According to r2SCAN+rVV10//rev-vdW-DF2, cyclo[C(CCH₂)CHCH(O)CHCHCH](ads) + O(ads) → cyclo[C(CCH)CHCH(O)CHCHCH](ads) + OH(ads) on Mo(111) (remark: not checked against measurements) has a ΔE of reaction with adsorbates at infinite separation of 0.24 eV.